Calculated properties

| crystal | symmetry | theory | density of states within about 0.4 eV of the Fermi level [states/eV per atom] |
|---|---|---|---|
| RuCo2Al3 | P4/mmm | r2SCAN | 0.420 |